Computed values

Within DFT-r2SCAN, AgNa2NpSe4 (P2/m) is found to have a DOS at the Fermi level of 0.35 per eV per atom.

Within DFT-r2SCAN, CuLa2Pt2 (C2/m) is found to have a heat of formation of -0.95 eV/atom.

Ge2Ni3Y2 (C2/m) was studied in DFT-r2SCAN (remark: metallic, and in good metals electrons carry most of the heat), where its bulk-to-shear modulus ratio equals 2.38, its longitudinal wave velocity equals 5.07 km/s, its v_t equals 2.63 km/s, its average sound velocity equals 2.94 km/s, its Θ_D equals 343 K and its lower limit of lattice thermal conductivity equals 0.88 W m-1 K-1.

Experimentally, CdS4Tm2 (Fd-3m) has a density of 5.63 g/cm³ (spinel). CdS4Tm2 (Fd-3m) was studied in DFT-r2SCAN, where its shear modulus G equals 25.7 GPa, its Young's modulus equals 68.8 GPa, its Poisson's ratio (μ) equals 0.34, its ρ equals 5.60 g/cm3, its bulk modulus B equals 71.6 GPa and its universal anisotropy index (5G_V/G_R + K_V/K_R − 6) equals 0.55.

Within DFT-r2SCAN, TlOsO4 (I41/a) is found to have a Tl 6s projected DOS at the Fermi level (states/eV per Tl atom) of 0.007, a Tl 6p projected DOS at the Fermi level (states/eV per Tl atom) of 0.023, an Os 5d projected DOS at the Fermi level (states/eV per Os atom) of 0.18 and an O 2p projected DOS at the Fermi level (states/eV per O atom) of 0.055.

AgBaSn3 (I4mm) was studied in DFT-r2SCAN, where its tin 5p occupation number per atom equals 2.9 and its occupied Sn 5p band center relative to the Fermi level equals -2.89 eV.

layered Li2MnO3 was studied in r²SCAN+U, where its electron DOS effective mass equals 12 m_e, its effective density of states for electrons at room temperature equals 1e+21 cm^-3, its energy difference from the first conduction band to the next with the same spin equals 0.05 eV, its m_h equals 15 m_e, its density-of-states mass m_d* for holes equals 18 m_e and its N_v at room temperature equals 1.9e+21 cm^-3.

CuFe3Ti4 (P4/mmm) was studied in DFT-r2SCAN, where its free-carrier plasma energy without interband screening equals 4.37 eV, its minimum principal-axis bare plasma energy ħω_p,min equals 3.84 eV, its first (lowest) plasmon energy equals 15.40 eV, its solar absorptance at zero transmittance equals 44 %, its luminous transmittance of a 10 nm thick film equals 22 % and its spectral width of the indefinite-permittivity range equals 0.00 eV.

Al4Fe5Ta (P4/mmm) was studied in DFT-r2SCAN, where its heat of formation equals -0.18 eV/atom.

FeCuP6 (C2/m) was studied in DFT-r2SCAN, where its DOS at the Fermi level equals 0.32 per eV per atom.

Within r²SCAN+rVV10, MgSbS2Cl (C2/m) is found to have a density-of-states mass m_d* for holes of 2.1 m_e, a N_v at room temperature of 7.5e+19 cm^-3 and a valence-band separation E_v1 − E_v2 of 0.15 eV.

aluminium oxide (Pna21) was studied in r²SCAN + spin-orbit coupling, where its spin splitting ΔE_VB equals 0.00 meV and its spin-orbit-induced spin splitting in the conduction band equals 0.00 meV.